Compound, System, Method, Remark, Result
clean Co(0001), "surface Co atom (bonded to H and 9 Co; level with the adsorbate-free surface's top heavy atom; one of 2 alike) beside reacted MeSH (split into CH3S (on Co) and H (on Co)), adsorbed at an areal density of 1.19/nm²", PBEsol ΔSCF on r2SCAN+rVV10 geometries, "its lab check passed, but had no case like this; other products may be lower; about the mean of a spin-split line", cobalt 2p3/2 core-electron binding energy shift (ΔCEBE) from the same level in the substrate -0.16 eV
"bare CoSi2(111), ending in a Si-Co-Si trilayer", "surface Co atom (bonded to 7 Si, and to Ta of the adsorbate; 0.2 Å below the adsorbate-free surface's top heavy atom) beside reacted Ta(NMe2)5 (split into C8H24N4Ta (on Co and Si) and C2H6N (on Si)), coverage 0.91 per nm²", RPBE ΔSCF on r2SCAN+rVV10 geometries, "its lab check passed, but had no case like this; other products may be lower", cobalt 2p3/2 core-electron binding energy shift (ΔCEBE) from the same level in the substrate -0.04 eV
Si(100)-(2×1):F with F–Si–Si–F dimers, "Co atom (in C7H5CoO2; bonded to 7 C) of reacted CoCp(CO)2 (inserted into a surface Si-Si bond), adsorbed at an areal density of 0.85/nm²", PBEsol ΔSCF on r2SCAN+rVV10 geometries, not checked against measurements; other products may be lower; less sure for a transition metal in a compound, core-level Co 2p3/2 binding-energy shift (relative to Co bonded to 7 C in gaseous CoCp(CO)2) -0.63 eV
bare RuAl(110), "Co atom (bonded to 3 C and N, and to 2 Al and Ru of the surface) of intact adsorbed Co(CO)3(NO), coverage 1.00 per nm²", PBEsol ΔSCF on r2SCAN+rVV10 geometries, "not checked against measurements; at best metastable, as a reacted form is lower; less sure for a transition metal in a compound", work-function-corrected Co 2p3/2 binding-energy shift (φ of the adsorbate-free surface added) relative to Co coordinated by N and 3 C in the free Co(CO)3(NO) molecule -3.85 eV